First-principles data

| Formula | Symmetry | Theory | Result | measured |
|---|---|---|---|---|
| O3PbSi | P2/c | r2SCAN+rVV10 | ρ 6.45 g cm⁻³; formation energy with respect to competing phases -20 meV per atom; E_coh 5.70 eV atom⁻¹ | density 6.49 g/cm³ (alamosite, monoclinic) |
| GaRhTi6 | P4/mmm | r2SCAN | ρ 5.91 g cm⁻³; formation energy with respect to competing phases 83 meV per atom; DOS at the Fermi level 0.66 per eV per atom | - |
| Cs4MgS3 | P2_1 | r2SCAN+rVV10 | ρ 3.93 g cm⁻³; formation energy with respect to competing phases 54 meV per atom; E_coh 3.16 eV atom⁻¹ | - |
| Al19O24 | R-3 | r2SCAN+rVV10 | ρ 3.79 g cm⁻³; formation energy with respect to competing phases 131 meV per atom; E_coh 6.25 eV atom⁻¹; DOS at the Fermi level 0.05 per eV per atom | - |